First-principles data

Crystal, Space group, Functional, Elastic shear modulus [GPa], Elastic modulus (E) [GPa], Poisson ratio (ν), Crystal density [g/cm³], B [GPa], Universal anisotropic index
CaCu2, "P6/mmm, no. 191", r2SCAN, 25.5, 66.9, 0.31, 4.79, 55.1, 0.41
Y3Mg3RhCuAu, "P-6, no. 174", r2SCAN, 23.5, 63.6, 0.35, 6.03, 72.7, 0.70
ZrRuAl2, "P4/mmm, no. 123", r2SCAN, 90.5, 225, 0.24, 6.31, 146, 0.15
Sc3AuAl3Ge2, "P-62m, no. 189", r2SCAN, 53.2, 136, 0.28, 5.76, 103, 0.47